Computed values

According to r2SCAN meta-GGA, a regular O atom (as a self-trapping site) near the interface of amorphous Al2O3 on amorphous InGaZn4O7 (3.0 Å into the amorphous Al2O3 from interface 1, at a site bonded to 2 Al, Fermi level at the VBM of amorphous InGaZn4O7) (remark: one site in one model; not checked against measurements) has a formation energy from the neutral site as built, charge 0 of 0.00 eV.